Simulation summary

β-silicon nitride, substitutional C impurity at the Si site adjacent to a substitutional Ge impurity at the Si site, charge -1, spin 1/2, about C1 symmetry, nucleus: N with 2 Si at 1.63 Å, 2.45 Å from the atom with the most spin by HSE06 -> principal ¹⁴N hyperfine value (smallest in size) 16.2 MHz, principal ¹⁴N hyperfine value (middle in size) 16.3 MHz, principal ¹⁴N hyperfine value (largest in size) 20.5 MHz, core-polarization part of the isotropic ¹⁴N hyperfine coupling -0.86 MHz